{"formula": "tetragonal TaRu(101) on cubic ScSb(100)", "xc": "r2SCAN+rVV10", "work of separation [J/m²]": 2.46, "shortest distance across [Å]": 2.58, "contact potential [eV]": 0.32}
{"formula": "Zn0.1875Cd0.375Mg0.4375S/Zn0.125Cd0.125Mg0.75S heterojunction on a (001) ZnSe substrate", "xc": "HSE06 with spin–orbit coupling", "electron barrier from the first layer into the second [eV]": 0.425, "hole barrier from the first layer into the second [eV]": 0.272, "calculated first layer's gap [eV]": 3.180, "calculated second layer's gap [eV]": 3.876}